We ran r²SCAN on the (010) face of La2RuFeSi4 (Amm2) (6.3 Å thin film) (remark: doubtful) and found that its work function is 3.9 eV. We ran PBEsol on the (110) face of Mg3AuZn2 (P4/mmm) (9.3 Å thin film) (remark: doubtful: the cells may differ in a second way, such as a distortion that only some of them made, so their differences needn't come from the stated change) and found that its work function is 3.9 eV. We ran HSE06 on the (001) face of La3PSe2 (Immm) (19.2 Å thin film) and found that its work function is 2.4 eV. When a thin (010)-oriented layer of ScZrZn2 (~14 Å thick ({110} of the parent cubic lattice), outermost Sc replaced by Li) is calculated with r²SCAN, the work function is 4.0 eV. We ran HSE06 on the (101) face of CaIr2Zn4 (I4/mmm) (8.2 Å thin film) and found that its work function is 4.7 eV. When the (001) face of TaRh2 (I41/amd) (12.0 Å thin film) is calculated with HSE06, the work function is 4.7 eV. When the (11-20) face of BaPd2Ga (P63/mmc) (8.8 Å thin film) is calculated with HSE06, the work function is 3.0 eV. When the (11-20) face of CsNaCd2Sb2 (P-3m1) (7.3 Å thin film) is calculated with LDA, the work function is 3.8 eV. When the (11-20) surface of SrHfB2C2 (P-3m1) (8.9 Å film) is calculated with PBEsol, the work function is 2.7 eV. We ran HSE06 on the (010) face of LaO2 (P-1) (12.7 Å thin film) and found that its work function is 4.2 eV. When the (10-10) face of NiWP2 (P63/mmc) (8.6 Å thin film) is calculated with HSEsol, the work function is 5.2 eV. When the (10-10) surface of Y2ZrZn3 (P-3m1) (4.2 Å film) is calculated with r²SCAN, the work function is 3.1 eV. When a freestanding sheet of TaPtSe2Te2 (Pm) (2 monolayers) is calculated with rev-vdW-DF2 (remark: doubtful), the work function is 4.6 eV. When the (11-20) face of Hf3C2 (R-3m) (4.9 Å thin film) is calculated with PBEsol, the work function is 3.4 eV. We ran r²SCAN on the (110) face of Pd5Ag (P4/mmm) (11.7 Å thin film) and found that its work function is 4.9 eV. When the (101) surface of Nb2MoGa2 (P4/mbm) (10.9 Å film) is calculated with PBEsol, the work function is 4.1 eV. When a thin (001)-oriented layer of Pt2NiCu3 (~11 Å thick, indexed on the ordered crystal's axes, outermost Cu replaced by Co) is calculated with PBEsol, the work function is 5.3 eV. We ran HSE06 on a thin (100)-oriented layer of YRh2Ga2 (slab thickness of about 8 Å, surface indexed in the ordered cell) and found that its work function is 3.9 eV. We ran BEEF-vdW on the (010) face of CaLa2Ni4Ga2 (C2/m) (6.2 Å thin film) and found that its work function is 3.2 eV. We ran MS-B86bl on the (11-20) face of NbAuAl (P-6m2) (6.6 Å thin film) (remark: doubtful: the smearing may have much effect on the result) and found that its work function is 4.5 eV. We ran r²SCAN on the (110) face of V3Mn (Fm-3m) (6.1 Å thin film) and found that its work function is 4.8 eV. When the (100) face of AuIn8 (I4/mmm) (19.6 Å thin film) is calculated with PBEsol, the work function is 3.9 eV. When the (100) face of Co2PtPd (P4/nmm) (4.0 Å thin film) is calculated with GAM, the work function is 4.4 eV. We ran TASK on the (001) face of OsGa2 (Fddd) (6.5 Å thin film) and found that its work function is 4.3 eV.